[HSE06] 4H-SiC (P63mc), Mg on Si's site next to Mg on Si's site, on the hexagonal site of Si and the quasi-cubic site of Si, net spin 2 μB at charge 0 and 3 μB at charge -1, in a metastable form at charge -1 (remark: the spin is unsure; may be a broken-symmetry spin state): ΔQ in the one-dimensional configuration coordinate diagram (0/-1) = 0.71 amu^½ Å, maximum atomic displacement between charge states 0 and -1 = 0.06 Å
[DD-r2SCAN] monoclinic HfO2 (P21/c), In on Hf's site next to Lu on Hf's site, net spin 1 μB at charge -1 and 0 μB at charge -2, in a metastable form at charge -1 (remark: one charge is never the lowest (negative U); the pair isn't bound at some charges): ΔQ in the one-dimensional configuration coordinate diagram (-1/-2) = 3.60 amu^½ Å, maximum atomic displacement between charge states -1 and -2 = 0.17 Å